According to ωB97M-V/C-PCM//B3LYP-D4, H3O⁺-promoted hydrolysis in water of the In-O bond in In(OH)2(H2O)-OSi(OH)3, a cluster model of indium silicate (microsolvated by 3 additional H2O, c(etchant) = 1 mol/L, bond hydrolysis) (remark: this method missed its lab check; includes the metal's uptake of water; the metal may hold too few waters; forms with a further bridge, which can be much lower, were left out) has a Gibbs free energy of the product complex relative to the separated reactants at 25 °C of -52.0 kJ mol⁻¹.

At the r2SCAN meta-GGA level, a Zn atom (bonded to 4 O at 1.94 to 2.14 Å) (the higher in coupling of 2 such) in amorphous In-Ga-Zn oxide (In:Ga:Zn = 1:1:2) (defect-free, quenched sample 7) (remark: such values missed their lab check; a learned potential made the glass) shows a ⁶⁷Zn NMR quadrupolar coupling parameter C_Q of 24.8 MHz and a quadrupolar asymmetry parameter η_Q of 0.41.

According to HSE06 on r2SCAN geometries, InP (F-43m) with Tl on 3.12% of the In sites (6.1×10²⁰ cm⁻³) (periodic array of neutral dopants, at the undoped r2SCAN+rVV10 lattice, no spin-orbit coupling) (remark: this method missed its lab check) has a calculated E_g(doped) − E_g(undoped), taken between host-like band edges of -0.059 eV.

At the ωB97M-V//ωB97X-D3(BJ) level, the gas-phase ion-pair formation e⁻ + Co(acac)(CO) → Co(CO)⁺ + acac⁻ + e⁻ (acac: acetylacetonato) (remark: not checked against measurements) shows a reaction threshold energy from thermochemistry at 0 K of 8.41 eV.

At the r2SCAN meta-GGA level, a substitutional gold atom next to interstitial silicon in diamond cubic Si (spin magnetic moments of 0 and 1 μB in charge states +1 and 0, respectively) (remark: it has rearranged away from the named sites; one charge is never the lowest (negative U); this method missed its lab check) shows an E(+1/0) - E_VBM of 0.66 eV and a donor ionization energy (+1/0) of 0.11 eV.

According to r2SCAN meta-GGA, phosphorus at an interstitial site in Pt (Fm-3m) (1 bar P2 atmosphere, in the absence of compound formation) (remark: not checked against measurements; run without spin, though r2SCAN would give the crystal moments) has a log10 of the phosphorus solubility (atoms per host atom) at 800 °C of -3.0.

According to optB88-vdW//rev-vdW-DF2, the oxygen adatom on the (110) face of molybdenum with a pre-existing adlayer of 2.3 2,4-pentanedionate ligands per nm² (1.75 nm² cell, acac: acetylacetonate) (remark: the same calculation in rev-vdW-DF2 missed its lab check on clean surfaces; the layer has a lower arrangement that the search missed; the clean surface's cell may differ in width) has a ΔE_ads relative to the clean surface (positive = weaker adsorption) of 0.16 eV.

According to LAK with a full core hole on r2SCAN geometries, an O atom (neighbours Ga at 1.79 Å (which has 4 O), Zn at 2.01 Å (5 O), In at 2.06 Å (5 O)) in amorphous 3:2:1 indium-gallium-zinc oxide (melt-quench model no. 6, without defects, 1 eV smearing, energy calibration from the experimental ZnO peak position) (remark: not checked against measurements; a learned potential made the glass) has a X-ray absorption cross-section σ at O K-edge peak 1 of 4 of 0.92 Mb, an O K-edge absorption cross section at the 2nd of 4 peaks of 0.89 Mb, an O K-edge XANES intensity at the top of peak 3 of 4 (as a cross section) of 0.51 Mb and a cross section at the 4th of 4 maxima in the O K-edge XANES of 0.39 Mb.